PbCu2(TeO3)2Cl2 (#4)
functional: r²SCAN+U
mean Pb Bader volume: 21.8 Å3
mean Cu Bader volume: 10.8 Å3
mean Te Bader volume: 18.4 Å3
mean Cl Bader volume: 27.6 Å3
mean O Bader volume: 14.0 Å3

ordered CaZr0.5Ti0.5GeO5 (#2)
functional: DFT (r2SCAN)
mean Ca Bader volume: 12.2 Å3
mean Zr Bader volume: 9.9 Å3
mean Ti Bader volume: 6.9 Å3
mean Ge Bader volume: 7.8 Å3
mean O Bader volume: 14.6 Å3

Pd3Cu3Zn2 (#47)
functional: DFT (r2SCAN)
mean Pd Bader volume: 16.1 Å3
mean Cu Bader volume: 11.8 Å3
mean Zn Bader volume: 11.1 Å3

Pd2Ag3Au (#65)
functional: DFT (r2SCAN)
mean Pd Bader volume: 16.6 Å3
mean Ag Bader volume: 15.6 Å3
mean Au Bader volume: 18.7 Å3

Th3MoN6 (#36)
functional: DFT (r2SCAN)
mean Th Bader volume: 18.9 Å3
mean Mo Bader volume: 12.1 Å3
mean N Bader volume: 15.3 Å3

Zr3CuZn3 (#44)
functional: DFT (r2SCAN)
mean Zr Bader volume: 16.9 Å3
mean Cu Bader volume: 17.1 Å3
mean Zn Bader volume: 18.8 Å3

CaPd4In2Al (R-3m)
functional: DFT (r2SCAN)
mean Ca Bader volume: 13.0 Å3
mean Pd Bader volume: 21.6 Å3
mean In Bader volume: 18.6 Å3
mean Al Bader volume: 7.7 Å3

Ag4Sb (#87)
functional: DFT (r2SCAN)
mean Ag Bader volume: 18.0 Å3
mean Sb Bader volume: 23.0 Å3

C5H6O4Zn (#13)
functional: r²SCAN+rVV10
mean Zn Bader volume: 10.5 Å3
mean H Bader volume: 6.2 Å3
mean C Bader volume: 7.1 Å3
mean O Bader volume: 15.7 Å3

Ca3Pt8Ga (#160)
functional: DFT (r2SCAN)
mean Ca Bader volume: 12.6 Å3
mean Pt Bader volume: 20.8 Å3
mean Ga Bader volume: 16.9 Å3

C12H4O2S5 (#2)
functional: r²SCAN+rVV10
mean C Bader volume: 10.5 Å3
mean H Bader volume: 6.0 Å3
mean O Bader volume: 18.0 Å3
mean S Bader volume: 20.8 Å3

MgMn5Ti(PO4)6 (#1)
functional: r²SCAN+U
mean Mg Bader volume: 4.4 Å3
mean Mn Bader volume: 9.9 Å3
mean Ti Bader volume: 6.8 Å3
mean P Bader volume: 2.8 Å3
mean O Bader volume: 15.8 Å3

Ba2CrS4 (#62)
functional: r²SCAN+rVV10
mean Ba Bader volume: 26.5 Å3
mean Cr Bader volume: 10.2 Å3
mean S Bader volume: 29.8 Å3

Ti2V3Mn (#166)
functional: DFT (r2SCAN)
mean Ti Bader volume: 11.5 Å3
mean V Bader volume: 14.6 Å3
mean Mn Bader volume: 18.2 Å3

Ca2Pt4Si3Sb (#115)
functional: DFT (r2SCAN)
mean Ca Bader volume: 13.3 Å3
mean Pt Bader volume: 25.0 Å3
mean Si Bader volume: 13.5 Å3
mean Sb Bader volume: 20.2 Å3

Ce6Mg23Sn (#225)
functional: DFT (r2SCAN)
mean Ce Bader volume: 28.8 Å3
mean Mg Bader volume: 24.7 Å3
mean Sn Bader volume: 42.1 Å3

Ba2CuSn3 (#69)
functional: DFT (r2SCAN)
mean Ba Bader volume: 30.3 Å3
mean Cu Bader volume: 23.4 Å3
mean Sn Bader volume: 37.6 Å3

Rb2GeCl5F (I4mm)
functional: r²SCAN+rVV10
mean Rb Bader volume: 26.9 Å3
mean Ge Bader volume: 8.1 Å3
mean Cl Bader volume: 29.4 Å3
mean F Bader volume: 18.3 Å3

Sr2Pd3ZnSn4 (#115)
functional: DFT (r2SCAN)
mean Sr Bader volume: 19.8 Å3
mean Pd Bader volume: 24.6 Å3
mean Zn Bader volume: 18.6 Å3
mean Sn Bader volume: 25.4 Å3

Sr3Ti2VO9 (#12)
functional: r²SCAN+U
mean Sr Bader volume: 15.4 Å3
mean Ti Bader volume: 6.6 Å3
mean V Bader volume: 6.7 Å3
mean O Bader volume: 12.4 Å3

KRuRhAs2 (#119)
functional: DFT (r2SCAN)
mean K Bader volume: 21.0 Å3
mean Ru Bader volume: 18.7 Å3
mean Rh Bader volume: 18.9 Å3
mean As Bader volume: 25.0 Å3

CoRh4Ir4 (#139)
functional: DFT (r2SCAN)
mean Co Bader volume: 9.6 Å3
mean Rh Bader volume: 13.4 Å3
mean Ir Bader volume: 15.0 Å3

La2Cu5Ge3 (#72)
functional: DFT (r2SCAN)
mean La Bader volume: 21.3 Å3
mean Cu Bader volume: 15.2 Å3
mean Ge Bader volume: 19.9 Å3

Y4AuC2S (#187)
functional: DFT (r2SCAN)
mean Y Bader volume: 14.7 Å3
mean Au Bader volume: 31.2 Å3
mean C Bader volume: 20.9 Å3
mean S Bader volume: 27.0 Å3

Ni5Cu2Zn2 (#2)
functional: DFT (r2SCAN)
mean Ni Bader volume: 11.3 Å3
mean Cu Bader volume: 11.0 Å3
mean Zn Bader volume: 10.9 Å3

Ni5Ir (#189)
functional: DFT (r2SCAN)
mean Ni Bader volume: 10.3 Å3
mean Ir Bader volume: 16.0 Å3

Ca2AgGa3 (Cm)
functional: DFT (r2SCAN)
mean Ca Bader volume: 14.4 Å3
mean Ag Bader volume: 26.6 Å3
mean Ga Bader volume: 24.4 Å3

ordered Cd0.5Zn0.5SnSb2 (#82)
functional: r²SCAN+rVV10
mean Cd Bader volume: 26.1 Å3
mean Zn Bader volume: 19.2 Å3
mean Sn Bader volume: 30.6 Å3
mean Sb Bader volume: 38.8 Å3

Fe4Ni15Sn (P4/mmm)
functional: DFT (r2SCAN)
mean Fe Bader volume: 10.2 Å3
mean Ni Bader volume: 11.3 Å3
mean Sn Bader volume: 14.6 Å3

NaCa3RhO6 (R-3c)
functional: DFT (r2SCAN)
mean Na Bader volume: 7.5 Å3
mean Ca Bader volume: 11.6 Å3
mean Rh Bader volume: 9.8 Å3
mean O Bader volume: 13.8 Å3

Rb2UO2F4 (#12)
functional: DFT (r2SCAN)
mean Rb Bader volume: 25.3 Å3
mean U Bader volume: 14.7 Å3
mean O Bader volume: 16.9 Å3
mean F Bader volume: 16.0 Å3

YAg2InO4 (#164)
functional: DFT (r2SCAN)
mean Ag Bader volume: 22.6 Å3
mean Y Bader volume: 12.2 Å3
mean In Bader volume: 12.4 Å3
mean O Bader volume: 13.9 Å3